Simulation summary

[LAK on r2SCAN geometries] amorphous In-Ga-Zn oxide (In:Ga:Zn = 3:2:1), H atom (of a hydroxyl; nearest O at 0.972 and 2.31 Å; its O has Ga at 1.91 Å (which has 4 O), In at 2.34 Å (6 O)) at an O vacancy holding two H (charge +2; as one H on metal and a hydroxyl; the missing O was bonded to 2 In and 1 Ga; nearest metals In at 2.0 Å, In at 2.1 Å, Ga at 2.8 Å, Ga at 3.0 Å and Ga at 3.4 Å) (remark: such values missed their lab check, which had only other elements; a learned potential made the glass): quadrupole coupling C_Q of ²H = 0.283 MHz, field-gradient asymmetry η = 0.06
[HSE06 on r2SCAN geometries] amorphous Ga-Zn oxide (Ga:Zn = 1:5), H atom (neighbours Zn at 1.64 Å (which has 3 O), Zn at 1.72 Å (3 O); nearest O at 2.30 and 2.62 Å) at interstitial H (charge -1; as H on metal; nearest metals Zn at 1.6 Å, Zn at 1.7 Å, Zn at 3.1 Å, Zn at 3.5 Å and Ga at 3.5 Å) (remark: such values missed their lab check, which had only other elements; a learned potential made the glass; usually not the lowest form at this charge; includes a lasting rearrangement of the glass): quadrupole coupling C_Q of ²H = 0.046 MHz, field-gradient asymmetry η = 0.85
[HSE06 on r2SCAN geometries] amorphous InGaZnO_x (In/Ga/Zn molar ratio 2/3/1), H atom (of a hydroxyl; nearest O at 0.984 and 1.94 Å; its O has In at 2.23 Å (which has 6 O), In at 2.26 Å (5 O), In at 2.40 Å (6 O)) at interstitial H (charge +1; as a hydroxyl; nearest metals Ga at 2.5 Å, In at 2.6 Å, In at 2.6 Å, In at 2.8 Å and Zn at 3.2 Å) (remark: such values missed their lab check, which had only other elements; a learned potential made the glass; includes a lasting rearrangement of the glass): quadrupole coupling C_Q of ²H = 0.242 MHz, field-gradient asymmetry η = 0.06
[HSE06 on r2SCAN geometries] a-Ga-Zn-O (cation ratio Ga:Zn = 1:2), H atom (of a hydroxyl; nearest O at 0.973 and 2.33 Å; its O has Zn at 1.97 Å (which has 4 O), Zn at 2.07 Å (4 O), Zn at 2.08 Å (4 O)) at interstitial H (charge +1; as a hydroxyl; nearest metals Zn at 2.5 Å, Zn at 2.5 Å, Zn at 2.5 Å, Zn at 2.8 Å and Zn at 2.8 Å) (remark: such values missed their lab check, which had only other elements; a learned potential made the glass): quadrupole coupling C_Q of ²H = 0.281 MHz, field-gradient asymmetry η = 0.01
[LAK on r2SCAN geometries] amorphous In-Ga-Zn oxide (In:Ga:Zn = 2:1:3), H atom (of a hydroxyl; nearest O at 1.010 and 1.61 Å; its O has Zn at 2.03 Å (which has 3 O), Zn at 2.10 Å (3 O), Zn at 2.10 Å (4 O)) at interstitial H (charge -1; as a hydroxyl; nearest metals Zn at 2.5 Å, Ga at 2.7 Å, Zn at 2.7 Å, In at 2.9 Å and In at 2.9 Å) (remark: such values missed their lab check, which had only other elements; a learned potential made the glass; it may ionize in a larger cell; metals trap two of the electrons, and in HSE06 such forms are almost never as stable as charge +1; includes a lasting rearrangement of the glass): quadrupole coupling C_Q of ²H = 0.171 MHz, field-gradient asymmetry η = 0.03
[LAK on r2SCAN geometries] amorphous In2O3, H atom (neighbours In at 1.94 Å (which has 5 O), In at 2.08 Å (5 O); nearest O at 2.66 and 2.67 Å) at interstitial H (charge -1; as H on metal; nearest metals In at 1.9 Å, In at 2.1 Å, In at 2.9 Å, In at 3.3 Å and In at 3.4 Å) (remark: such values missed their lab check, which had only other elements; a learned potential made the glass; usually not the lowest form at this charge): quadrupole coupling C_Q of ²H = 0.052 MHz, field-gradient asymmetry η = 0.09
[LAK on r2SCAN geometries] amorphous Ga2O3, H atom (neighbours Ga at 1.65 Å (which has 4 O), Ga at 2.10 Å (4 O); nearest O at 2.48 and 2.55 Å) at an O vacancy holding one H (charge +1; as H on metal; the missing O was bonded to 3 Ga; nearest metals Ga at 1.9 Å, Ga at 2.1 Å, Ga at 2.1 Å, Ga at 3.0 Å and Ga at 3.2 Å) (remark: such values missed their lab check, which had only other elements; a learned potential made the glass): quadrupole coupling C_Q of ²H = 0.059 MHz, field-gradient asymmetry η = 0.34
[LAK on r2SCAN geometries] a-In-Zn-O (cation ratio In:Zn = 1:3), H atom (neighbours Zn at 1.61 Å (which has 3 O), In at 1.87 Å (4 O); nearest O at 2.42 and 2.54 Å) at interstitial H (charge -1; as H on metal; nearest metals Zn at 1.6 Å, In at 1.9 Å, Zn at 2.7 Å, Zn at 3.0 Å and Zn at 3.1 Å) (remark: such values missed their lab check, which had only other elements; a learned potential made the glass; usually not the lowest form at this charge): quadrupole coupling C_Q of ²H = 0.060 MHz, field-gradient asymmetry η = 0.62
[LAK on r2SCAN geometries] a-In-Zn-O (cation ratio In:Zn = 5:1), H atom (neighbours In at 1.82 Å (which has 5 O); nearest O at 2.61 and 2.76 Å) at an O vacancy holding one H (charge -1; as H on metal; the missing O was bonded to 3 In; nearest metals In at 1.7 Å, In at 1.9 Å, In at 2.3 Å, Zn at 3.0 Å and In at 3.8 Å) (remark: such values missed their lab check, which had only other elements; a learned potential made the glass; it may ionize in a larger cell; metals trap two of the electrons, and in HSE06 such forms are almost never as stable as charge +1): quadrupole coupling C_Q of ²H = 0.044 MHz, field-gradient asymmetry η = 0.04
[r2SCAN] amorphous InGaZnO_x (In/Ga/Zn molar ratio 1/3/2), H atom (of a hydroxyl; nearest O at 0.971 and 2.06 Å; its O has Ga at 1.88 Å (which has 5 O), Zn at 2.10 Å (5 O)) at an O vacancy holding two H (charge +2; as one H on metal and a hydroxyl; the missing O was bonded to 1 Ga and 3 Zn; nearest metals Zn at 1.8 Å, Zn at 1.9 Å, Ga at 2.2 Å, Zn at 2.9 Å and Ga at 3.3 Å) (remark: such values missed their lab check, which had only other elements; a learned potential made the glass): quadrupole coupling C_Q of ²H = 0.277 MHz, field-gradient asymmetry η = 0.07
[r2SCAN] a-In-Zn-O (cation ratio In:Zn = 1:2), H atom (of a hydroxyl; nearest O at 0.995 and 1.67 Å; its O has Zn at 2.09 Å (which has 5 O), In at 2.15 Å (5 O), In at 2.16 Å (5 O)) at interstitial H (charge -1; as a hydroxyl; nearest metals Zn at 2.2 Å, Zn at 2.5 Å, Zn at 2.6 Å, In at 2.8 Å and In at 2.9 Å) (remark: such values missed their lab check, which had only other elements; a learned potential made the glass; it may ionize in a larger cell; metals trap two of the electrons, and in HSE06 such forms are almost never as stable as charge +1): quadrupole coupling C_Q of ²H = 0.201 MHz, field-gradient asymmetry η = 0.07
[HSE06 on r2SCAN geometries] a-In-Ga-O (cation ratio In:Ga = 1:1), H atom (neighbours Ga at 1.55 Å (which has 4 O), Ga at 1.73 Å (5 O); nearest O at 2.28 and 2.33 Å) at interstitial H (charge -1; as H on metal; nearest metals Ga at 1.5 Å, Ga at 1.7 Å, Ga at 2.9 Å, In at 3.0 Å and In at 3.3 Å) (remark: such values missed their lab check, which had only other elements; a learned potential made the glass; usually not the lowest form at this charge): quadrupole coupling C_Q of ²H = 0.108 MHz, field-gradient asymmetry η = 0.18
[LAK on r2SCAN geometries] amorphous InGaZnO4 with a low mass density of 4.75 g cm⁻³, H atom (neighbours Zn at 1.58 Å (which has 3 O); nearest O at 2.53 and 3.04 Å; H at 1.54 Å) at two interstitial H from a split H2 (charge 0; as one H on metal and a hydroxyl; the metals nearest to either H are Zn at 1.6 Å, Ga at 2.5 Å, Zn at 2.5 Å, Ga at 3.2 Å and In at 3.7 Å) (remark: such values missed their lab check, which had only other elements; a learned potential made the glass): quadrupole coupling C_Q of ²H = 0.064 MHz, field-gradient asymmetry η = 0.21
[LAK on r2SCAN geometries] a-In-Zn-O (cation ratio In:Zn = 1:1), H atom (neighbours Zn at 1.60 Å (which has 3 O), In at 2.02 Å (4 O), Zn at 2.09 Å (4 O); nearest O at 2.44 and 2.44 Å) at an O vacancy with one H 2.3 Å away (charge -1; as H on metal; the missing O was bonded to 1 In and 3 Zn; the metals nearest to the vacant site are In at 1.5 Å, Zn at 1.7 Å, Zn at 1.9 Å, Zn at 2.4 Å and Zn at 3.4 Å) (remark: such values missed their lab check, which had only other elements; a learned potential made the glass; it may ionize in a larger cell; metals trap two of the electrons, and in HSE06 such forms are almost never as stable as charge +1): quadrupole coupling C_Q of ²H = 0.073 MHz, field-gradient asymmetry η = 0.22
[r2SCAN] amorphous In-Ga-Zn oxide (In:Ga:Zn = 5:1:6), H atom (neighbours Ga at 1.82 Å (which has 3 O), In at 1.88 Å (4 O); nearest O at 2.58 and 2.60 Å) at an O vacancy holding one H (charge -1; as H on metal; the missing O was bonded to 2 In and 1 Ga; nearest metals Ga at 1.6 Å, In at 1.7 Å, In at 2.4 Å, Zn at 3.3 Å and Zn at 3.7 Å) (remark: such values missed their lab check, which had only other elements; a learned potential made the glass; it may ionize in a larger cell; metals trap two of the electrons, and in HSE06 such forms are almost never as stable as charge +1): quadrupole coupling C_Q of ²H = 0.053 MHz, field-gradient asymmetry η = 0.28
[LAK on r2SCAN geometries] amorphous InGaZnO_x (In/Ga/Zn molar ratio 1/1/4), H atom (neighbours Zn at 1.67 Å (which has 4 O), Zn at 1.79 Å (4 O), Zn at 2.04 Å (4 O); nearest O at 2.36 and 2.39 Å) at an O vacancy with one H 4.2 Å away (charge -1; as H on metal; the missing O was bonded to 1 In and 3 Zn; the metals nearest to the vacant site are Ga at 1.5 Å, In at 1.8 Å, Zn at 2.5 Å, Zn at 2.6 Å and Zn at 3.3 Å) (remark: such values missed their lab check, which had only other elements; a learned potential made the glass; metals trap two of the electrons, and in HSE06 such forms are almost never as stable as charge +1): quadrupole coupling C_Q of ²H = 0.053 MHz, field-gradient asymmetry η = 0.36
[LAK on r2SCAN geometries] amorphous In-Zn oxide (In:Zn = 1:5), H atom (of a hydroxyl; nearest O at 0.969 and 2.07 Å; its O has Zn at 1.97 Å (which has 5 O), Zn at 2.05 Å (5 O), Zn at 2.09 Å (5 O)) at interstitial H (charge +1; as a hydroxyl; nearest metals Zn at 2.4 Å, Zn at 2.5 Å, Zn at 2.5 Å, Zn at 2.6 Å and Zn at 2.6 Å) (remark: such values missed their lab check, which had only other elements; a learned potential made the glass; includes a lasting rearrangement of the glass): quadrupole coupling C_Q of ²H = 0.280 MHz, field-gradient asymmetry η = 0.03
[r2SCAN] a-Ga-Zn-O (cation ratio Ga:Zn = 5:1), H atom (neighbours Ga at 1.55 Å (which has 4 O); nearest O at 2.37 and 2.39 Å) at interstitial H (charge -1; as H on metal; nearest metals Ga at 1.5 Å, Ga at 2.4 Å, Ga at 2.6 Å, Ga at 3.0 Å and Ga at 3.1 Å) (remark: such values missed their lab check, which had only other elements; a learned potential made the glass; usually not the lowest form at this charge): quadrupole coupling C_Q of ²H = 0.080 MHz, field-gradient asymmetry η = 0.02
[HSE06 on r2SCAN geometries] amorphous In-Ga-Zn oxide (In:Ga:Zn = 1:1:2), H atom (of a hydroxyl; nearest O at 0.982 and 2.07 Å; its O has Ga at 1.93 Å (which has 4 O), Zn at 2.06 Å (4 O), In at 2.31 Å (6 O)) at interstitial H (charge +1; as a hydroxyl; nearest metals Ga at 2.4 Å, Zn at 2.5 Å, Ga at 2.7 Å, Zn at 2.8 Å and In at 2.9 Å) (remark: such values missed their lab check, which had only other elements; a learned potential made the glass): quadrupole coupling C_Q of ²H = 0.247 MHz, field-gradient asymmetry η = 0.01
[HSE06 on r2SCAN geometries] amorphous InGaZnO_x (In/Ga/Zn molar ratio 4/1/1), H atom (neighbours Zn at 1.62 Å (which has 3 O), In at 2.14 Å (6 O); nearest O at 2.55 and 2.73 Å) at an O vacancy holding one H (charge -1; as H on metal; the missing O was bonded to 3 In and 1 Zn; nearest metals In at 1.9 Å, Zn at 2.2 Å, In at 2.3 Å, In at 2.5 Å and Ga at 3.2 Å) (remark: such values missed their lab check, which had only other elements; a learned potential made the glass; it may ionize in a larger cell; metals trap two of the electrons, and in HSE06 such forms are almost never as stable as charge +1): quadrupole coupling C_Q of ²H = 0.051 MHz, field-gradient asymmetry η = 0.36
[r2SCAN] amorphous In-Ga-Zn oxide (In:Ga:Zn = 1:3:6), H atom (of a hydroxyl; nearest O at 1.022 and 1.51 Å; its O has Ga at 1.87 Å (which has 5 O), Zn at 2.05 Å (4 O)) at interstitial H (charge +1; as a hydroxyl; nearest metals Ga at 2.4 Å, Ga at 2.5 Å, Zn at 2.6 Å, Zn at 2.7 Å and Ga at 2.9 Å) (remark: such values missed their lab check, which had only other elements; a learned potential made the glass): quadrupole coupling C_Q of ²H = 0.147 MHz, field-gradient asymmetry η = 0.10
[r2SCAN] a-In-Ga-O (cation ratio In:Ga = 2:1), H atom (of a hydroxyl; nearest O at 0.979 and 2.02 Å; its O has In at 2.18 Å (which has 6 O), Ga at 2.24 Å (6 O), In at 2.25 Å (6 O)) at interstitial H (charge +1; as a hydroxyl; nearest metals Ga at 2.6 Å, In at 2.7 Å, In at 2.8 Å, In at 2.8 Å and Ga at 3.1 Å) (remark: such values missed their lab check, which had only other elements; a learned potential made the glass): quadrupole coupling C_Q of ²H = 0.253 MHz, field-gradient asymmetry η = 0.03
[r2SCAN] amorphous InGaZnO_x (In/Ga/Zn molar ratio 1/2/1), H atom (neighbours In at 1.75 Å (which has 5 O), Ga at 1.81 Å (4 O); nearest O at 2.19 and 2.49 Å) at interstitial H (charge -1; as H on metal; nearest metals In at 1.7 Å, Ga at 1.8 Å, Ga at 2.5 Å, Zn at 3.1 Å and Ga at 3.4 Å) (remark: such values missed their lab check, which had only other elements; a learned potential made the glass; usually not the lowest form at this charge; includes a lasting rearrangement of the glass): quadrupole coupling C_Q of ²H = 0.063 MHz, field-gradient asymmetry η = 0.47
[LAK on r2SCAN geometries] amorphous InGaZnO_x (In/Ga/Zn molar ratio 2/1/2), H atom (of a hydroxyl; nearest O at 0.980 and 2.50 Å; its O has Zn at 2.00 Å (which has 4 O), Zn at 2.05 Å (4 O), Zn at 2.06 Å (4 O)) at interstitial H (charge -1; as a hydroxyl; nearest metals Zn at 2.3 Å, Zn at 2.4 Å, In at 2.4 Å, Zn at 2.5 Å and Ga at 3.3 Å) (remark: such values missed their lab check, which had only other elements; a learned potential made the glass; it may ionize in a larger cell; metals trap two of the electrons, and in HSE06 such forms are almost never as stable as charge +1): quadrupole coupling C_Q of ²H = 0.262 MHz, field-gradient asymmetry η = 0.02
[HSE06 on r2SCAN geometries] amorphous InGaZnO_x (In/Ga/Zn molar ratio 5/1/3), H atom (neighbours Zn at 1.70 Å (which has 3 O), In at 1.89 Å (5 O); nearest O at 2.48 and 2.53 Å) at interstitial H (charge -1; as H on metal; nearest metals Zn at 1.7 Å, In at 1.9 Å, Zn at 2.5 Å, Ga at 2.9 Å and In at 3.2 Å) (remark: such values missed their lab check, which had only other elements; a learned potential made the glass; usually not the lowest form at this charge): quadrupole coupling C_Q of ²H = 0.043 MHz, field-gradient asymmetry η = 0.63
[r2SCAN] a-In-Zn-O (cation ratio In:Zn = 2:1), H atom (neighbours In at 1.95 Å (which has 5 O), In at 2.05 Å (5 O); nearest O at 2.38 and 2.48 Å) at an O vacancy holding one H (charge -1; as H on metal; the missing O was bonded to 4 In; nearest metals In at 2.0 Å, In at 2.2 Å, In at 2.3 Å, In at 2.6 Å and Zn at 3.5 Å) (remark: such values missed their lab check, which had only other elements; a learned potential made the glass; it may ionize in a larger cell; metals trap two of the electrons, and in HSE06 such forms are almost never as stable as charge +1): quadrupole coupling C_Q of ²H = 0.040 MHz, field-gradient asymmetry η = 0.23
[HSE06 on r2SCAN geometries] a-Ga-Zn-O (cation ratio Ga:Zn = 2:1), H atom (of a hydroxyl; nearest O at 0.970 and 2.28 Å; its O has Zn at 2.03 Å (which has 4 O), Ga at 2.04 Å (5 O), Zn at 2.15 Å (4 O)) at interstitial H (charge -1; as a hydroxyl; nearest metals Ga at 2.4 Å, Zn at 2.4 Å, Zn at 2.5 Å, Ga at 3.0 Å and Ga at 3.4 Å) (remark: such values missed their lab check, which had only other elements; a learned potential made the glass; metals trap two of the electrons; includes a lasting rearrangement of the glass): quadrupole coupling C_Q of ²H = 0.290 MHz, field-gradient asymmetry η = 0.04
[HSE06 on r2SCAN geometries] a-In-Ga-O (cation ratio In:Ga = 1:2), H atom (neighbours Ga at 1.54 Å (which has 3 O); nearest O at 2.57 and 2.57 Å) at an O vacancy holding one H (charge -1; as H on metal; the missing O was bonded to 3 Ga; nearest metals Ga at 1.9 Å, Ga at 2.2 Å, Ga at 2.5 Å, Ga at 2.5 Å and Ga at 2.9 Å) (remark: such values missed their lab check, which had only other elements; a learned potential made the glass; metals trap two of the electrons, and in HSE06 such forms are almost never as stable as charge +1; includes a lasting rearrangement of the glass): quadrupole coupling C_Q of ²H = 0.086 MHz, field-gradient asymmetry η = 0.06
[r2SCAN] amorphous InGaZnO_x (In/Ga/Zn molar ratio 3/1/2), H atom (neighbours In at 1.81 Å (which has 4 O), In at 2.16 Å (4 O); nearest O at 2.49 and 2.81 Å) at an O vacancy holding one H (charge -1; as H on metal; the missing O was bonded to 3 In; nearest metals In at 1.9 Å, In at 2.2 Å, In at 2.2 Å, Zn at 3.5 Å and Zn at 3.5 Å) (remark: such values missed their lab check, which had only other elements; a learned potential made the glass; it may ionize in a larger cell; metals trap two of the electrons, and in HSE06 such forms are almost never as stable as charge +1; includes a lasting rearrangement of the glass): quadrupole coupling C_Q of ²H = 0.063 MHz, field-gradient asymmetry η = 0.01
[r2SCAN] a-In-Ga-O (cation ratio In:Ga = 1:5), H atom (of a hydroxyl; nearest O at 1.018 and 1.58 Å; its O has Ga at 1.89 Å (which has 4 O), Ga at 1.90 Å (4 O)) at interstitial H (charge +1; as a hydroxyl; nearest metals Ga at 2.3 Å, Ga at 2.5 Å, Ga at 2.6 Å, Ga at 3.0 Å and Ga at 3.2 Å) (remark: such values missed their lab check, which had only other elements; a learned potential made the glass): quadrupole coupling C_Q of ²H = 0.157 MHz, field-gradient asymmetry η = 0.17
[HSE06 on r2SCAN geometries] a-In-Ga-O (cation ratio In:Ga = 3:1), H atom (neighbours Ga at 1.81 Å (which has 4 O), In at 1.96 Å (5 O), In at 2.23 Å (5 O); nearest O at 2.44 and 2.49 Å) at an O vacancy holding one H (charge +1; as H on metal; the missing O was bonded to 3 In and 1 Ga; nearest metals Ga at 2.0 Å, In at 2.1 Å, In at 2.2 Å, In at 2.4 Å and In at 3.6 Å) (remark: such values missed their lab check, which had only other elements; a learned potential made the glass): quadrupole coupling C_Q of ²H = -0.030 MHz, field-gradient asymmetry η = 0.88
[LAK on r2SCAN geometries] amorphous In-Ga-Zn oxide (In:Ga:Zn = 3:1:1), H atom (neighbours Ga at 1.66 Å (which has 4 O), In at 2.03 Å (4 O), In at 2.37 Å (5 O); nearest O at 2.18 and 2.44 Å) at an O vacancy with one H 2.8 Å away (charge -1; as H on metal; the missing O was bonded to 3 In and 1 Ga; the metals nearest to the vacant site are Ga at 1.4 Å, In at 2.0 Å, In at 2.5 Å, In at 3.6 Å and Ga at 3.9 Å) (remark: such values missed their lab check, which had only other elements; a learned potential made the glass; metals trap two of the electrons, and in HSE06 such forms are almost never as stable as charge +1): quadrupole coupling C_Q of ²H = 0.043 MHz, field-gradient asymmetry η = 0.52